| Compound | Symmetry | Case | Theory | Nearest-neighbour Cu–Ge distance, charge state -1 [Å] | Magnitude of the Cu displacement from its lattice site for defect charge -1 [Å] | Nearest-neighbour Cu–Ge distance, charge state -2 [Å] | Magnitude of the Cu displacement from its lattice site for defect charge -2 [Å] |
|---|---|---|---|---|---|---|---|
| diamond-cubic Ge | Fd-3m | Cu on Ge's site | DFT (r2SCAN) | 2.28 | 0.01 | 2.28 | 0.03 |